Calculated properties

Within PBEsol, Si (space group Fd-3m) (under [111] uniaxial tensile stress) is found to have a true tensile stress (at 15% tensile strain) of 19.5 GPa, a true tensile stress (at 17.5% tensile strain) of 20.3 GPa, a true tensile stress (at 20% tensile strain) of 20.3 GPa and a true tensile stress (at 22.5% tensile strain) of 19.8 GPa.

w-ZnO(10-10) (wurtzite) following HCl adsorption on the clean surface to θ = 4.5 nm⁻² (1.34 nm^2 surface supercell) was studied in r2SCAN+rVV10, where its highest occupied level of the slab (relative to vacuum) equals -7.09 eV and its lowest unoccupied level of the slab (relative to vacuum) equals -5.73 eV.

Ni2Al3 (space group P-3m1) (Al-rich by 0.2 at.%) was studied in RPBE + dilute-defect thermodynamics (remark: the same calculation in r2SCAN missed its lab check on diffusion in compounds; a lower path may exist), where its effective activation energy at 300 °C of diffusion by the Al antisite-vacancy pair, formation plus migration (along c) equals 2.61 eV, its effective activation energy at 300 °C of diffusion by the Ni antisite-vacancy pair, formation plus migration (along c) equals 6.66 eV, its effective activation energy at 300 °C of diffusion by the divacancy, formation plus migration (along c) equals 4.01 eV and its effective activation energy at 300 °C of diffusion by the Ni interstitial, formation plus migration (along c) equals 5.42 eV.

Within HSE06, normal Ga-O bond near the interface of a-HfO2 on a-InGa3Zn2O8 (1.6 Å into the amorphous InGa3Zn2O8 from interface 2, total charge 0, reaction: among the atoms of Ga-O + H2, a step that breaks Ga-O, In-O, In-O, Hf-O, Hf-H and H-H and forms In-H, O-Hf and O-H) (remark: one path at one site in one model; the reactants have a lower arrangement; the products have a lower arrangement; not checked against measurements) is found to have a reaction energy (final less initial state) of 0.83 eV.

Within LAK ΔSCF on r2SCAN geometries, an O atom (neighbours Zn at 1.92 Å (which has 4 O), Zn at 1.94 Å (4 O), Ga at 1.95 Å (5 O), Zn at 2.05 Å (5 O); 2.42 Å from the defect) at interstitial H (charge -1; as H on metal; nearest metals Ga at 1.6 Å, Ga at 2.0 Å, Zn at 2.6 Å, Zn at 3.1 Å and In at 3.3 Å) in amorphous multicomponent oxide with In, Ga and Zn cations in a mole ratio of 2:1:3 (remark: not checked against measurements; a learned potential made the glass; usually not the lowest form at this charge; without the cell's charged background, about 0.2 eV higher per unit of positive charge) is found to have a core-level O 1s binding-energy shift (relative to its element's mean in the defect-free film) of -0.25 eV.

An O atom (bonded to 2 In and 2 Zn at 1.91 to 2.25 Å) in amorphous In-Ga-Zn oxide (In:Ga:Zn = 5:1:3) (defect-free, quenched sample 4) was studied in LAK on r2SCAN geometries (remark: such values missed their lab check; a learned potential made the glass), where its quadrupole coupling C_Q of ¹⁷O equals -2.25 MHz.

A Ga atom (bonded to 4 O; 3.24 Å from the defect) at interstitial H (charge +1; as a hydroxyl; nearest metals In at 2.6 Å, Zn at 2.6 Å, In at 2.7 Å, In at 2.8 Å and Ga at 3.2 Å) in amorphous multicomponent oxide with In, Ga and Zn cations in a mole ratio of 4:1:1 was studied in r2SCAN (remark: not checked against measurements; a learned potential made the glass; without the cell's charged background, about 0.2 eV higher per unit of positive charge; with the core hole its sign may differ), where its initial-state Ga 1s binding-energy shift (relative to its element's mean in the defect-free film) equals -0.07 eV and its initial-state Ga 1s binding-energy shift (relative to the same atom without the defect) equals -0.02 eV.

Zr-doped tetragonal HfO2 (P42/nmc) with 25% of the cation sites substituted (zero stress, one Hf24Zr8O64 special quasirandom structure (SQS)) was studied in r2SCAN (remark: not checked against measurements), where its mean optical permittivity equals 4.82.

a neutral S atom interacting with a neutral Pb atom in vacuum (different orbitals for different spins, lowest state found) was studied in scalar-relativistic PBE0 (remark: unlike r2SCAN's), where its net number of unpaired spins (0.45 Å apart) equals 2.

Within TASK on r2SCAN+rVV10 geometries, niobium-doped 2H-WSe2 (P63/mmc) at a doping level of 3.2×10²⁰ atoms/cm³ (2% W-site substitution) (neutral dopants periodically arranged in the layered bulk, cell fixed to the undoped r2SCAN+rVV10 one, spin-orbit interaction omitted) (remark: the same calculation in HSE06 missed its lab check; the sampled k-points may miss some valleys) is found to have an optical effective mass (undoped host with as many holes in jellium) of 0.820 m_e and a unscreened plasma energy (undoped host with as many holes in jellium) of 0.736 eV.

Y on B's site in cubic BAs (space group F-43m) (neutral, Y relaxed off the site, like an interstitial beside a vacancy) was studied in r2SCAN + T-matrix and Boltzmann transport (remark: this method missed its lab check; rough, as it's largely extrapolated to long waves), where its lattice thermal conductivity at 300 K (1e21 defects/cm³) equals 31.3 W/(m K).

Within transition-state theory on PBEsol with r2SCAN+rVV10's prefactor, a single Cu adatom at an A-type step on Cu(111) with Ag in every other edge site (remark: the same calculation in r2SCAN+rVV10 missed its lab check on barriers; the added element's arrangement is assumed; the prefactor is assumed, and may be tenfold off) is found to have a rate per path of descending the step by exchange (25 °C) of 3.4e+06 s⁻¹, a rate per path of descending the step by exchange (100 °C) of 4.8e+07 s⁻¹, a rate per path of descending the step by exchange (250 °C) of 1e+09 s⁻¹ and a rate per path of descending the step by exchange (400 °C) of 5.5e+09 s⁻¹.